Computed values

HSE06-D3(BJ)//r2SCAN+rVV10 predicts that the etch step (*O)3GeF + HF(g) + H2O(g) → (*O)2GeF2 + *OH + H2O(g) (HF breaking the Ge-O back bond, with H2O as the proton's relay; Ge in place of the reacting Si atom) on α-cristobalite SiO2(101) with 4.9 single silanols per nm² (1.63 nm² cell) (remark: not checked against measurements) has a pre-reaction coadsorption energy of the two molecules (negative values indicate binding) of -1.32 eV, an overall reaction energy at the best site identified (reactants and products both separated) of -0.19 eV and a reaction energy from separated reactants to adsorbed products of -0.40 eV.
rev-vdW-DF2//r2SCAN+rVV10 predicts that the etch step (*Si)SiCl3 + HF(g) + H2O(g) → *SiH + H2O(g) + SiCl3F(g) (HF breaking the last Si-Si back bond, with H2O as the proton's relay) on Si(111) with a full layer of H, one on each top Si atom (1.15 nm² cell) (remark: not checked against measurements) has a ΔE_co-ads of the two molecules prior to reaction (negative means binding) of -0.72 eV, an E_rxn, isolated reactants to isolated products of -0.86 eV, a reaction energy from the separated reactants to the adsorbed products, before desorption of -1.24 eV and a ΔE_des for both gaseous products of 0.37 eV.